Computed values

formula, symmetry, case, functional, remark, calculated largest gap near EF [eV], calculated E_gap (HOMO-LUMO) [eV]
ordered WS1.5Te0.5, #156, -, r2SCAN+rVV10, -, 0.547, 0.547
AlBP2, #160, "Ge dopant on a B site, 1 in 7", PBEsol, doubtful, 0.487, 0.000